Computed values

compound, space group, case, method, remark, result, measured
Li2PbIn, I4/mmm, -, LDA, -, calculated band gap 0.00 eV, -
MgZnO2, Cm, Cm order with 54% unlike pairs, HSE06, -, calculated band gap 3.53 eV, Mg0.5Zn0.5O (alloy): band gap = 4.5 eV (film)
Ti2TaNbN4, R3m, +0.8% biaxial strain in the (0001) plane, PET-OMAD-S (machine-learned potential), -, strain energy 1.374 meV/atom; mean in-plane stress σ∥ (positive = tensile) 2.712 GPa, -
LiInS2, P3m1, -, mBJ, -, electron band mass 0.29 m₀, -
VSnS2Se2, P3m1, "biaxial ε∥ = -0.8%, (0001) plane", rev-vdW-DF2, -, mean density of states in a window of roughly ±0.2 eV centred on EF 0.371 states/eV per atom; spin polarization ratio near the Fermi energy 75.71 %; maximum spin magnetic moment on a single atom 1.162 Bohr magnetons; strain energy 1.191 meV/atom; mean in-plane stress σ∥ (positive = tensile) -1.116 GPa, -
siderite (FeCO3), R-3c, (10-10)-layered antiferromagnetic order, PBEsol, -, crystallographic density Dx 4.097 g/cm^3; nearest-neighbor distance averaged over all atoms 1.455 Å, "FeCO3 (siderite, R-3c): density = 3.8 g/cm³ (natural mineral, specific gravity)"
rutile-type ZnF2, -, -, PBE+D3, -, electron band mass 0.43 m₀, -
In3P2As, Imm2, -, HSE06@PBE, -, calculated band gap 0.87 eV, -
CsCo2As2, I4/mmm, -, r2SCAN, -, mean density of states in a window of roughly ±0.2 eV centred on EF 0.464 states/eV per atom, -
YAlO3, R-3c, -, revPBE, -, ΔHf -3.08 eV/atom, "YAlO3 (perovskite, Pnma): formation enthalpy = -1813.4 kJ/mol, or -3.7589 eV/atom (298 K)"
HfTiVN3, I4mm, "biaxial ε∥ = +2.4%, (001) plane", rev-vdW-DF2, -, mean density of states in a window of roughly ±0.2 eV centred on EF 0.592 states/eV per atom, -
ordered In0.5Ga0.5As0.25Sb0.75, R3m, -, PBE+D3(BJ), -, ΔHf -0.09 eV/atom, -
B1 AgCl, -, +0.8% uniaxial deformation along [001], GW (G0W0 from PBE), -, calculated band gap 2.36 eV, unstrained AgCl (Fm-3m): band gap = 3.28 eV
CSi3, P3m1, -, r2SCAN, -, atomic volume 14.7 Å³/atom, -
spinel Y2CdS4, Fd-3m, pressurized to 1.5 GPa, PBEsol, without LO-TO splitting, highest phonon wavenumber at q = 0 (without LO–TO splitting) 343 cm⁻¹, -
SnMoS4, P-6m2, +1.5% uniaxial deformation along [0001], PET-OMat-S+D3(BJ) (machine-learned potential), without LO-TO splitting, highest phonon wavenumber at q = 0 (without LO–TO splitting) 413 cm⁻¹, -